Simulation summary

Task: estimate the optB88-vdW//r2SCAN+rVV10 result for the reaction MoOCl4 → MoOCl4* (in which the surface's O-H bond parts) on amorphous HfO$_{2}$ with 6.7 OH per 100 Å² of surface (1.19 nm² periodic slab model) (remark: r2SCAN+rVV10 missed its lab check on barriers; a structure isn't fully relaxed; includes a rearrangement of the surface; its electronic state is in doubt; one patch of a glass that a learned potential made; other bonds change too).
Answer: activation barrier relative to the adsorbed state 1.69 eV

Task: estimate the transition-state theory on optB88-vdW//r2SCAN+rVV10 result for WOCl4 adsorbed on a full inhibitor layer of aniline (bound by aniline → C6H6N* + ½ H2; 2.7 per nm²) on bare W(110) slab (1.48 nm² periodic slab model) (remark: not checked against measurements; each molecule is taken to wait as the bound ion; the adsorbed precursor is ionized, so this holds only at about one per cell; with estimated vibrations).
Answer: activation energy for molecular desorption from the Arrhenius equation at 400 °C 1.74 eV, 250 °C rate constant for desorption as the intact molecule, as log10(k/s⁻¹) -0.1, 400 °C rate constant for desorption as the intact molecule, as log10(k/s⁻¹) 3.7 and 550 °C rate constant for desorption as the intact molecule, as log10(k/s⁻¹) 6.0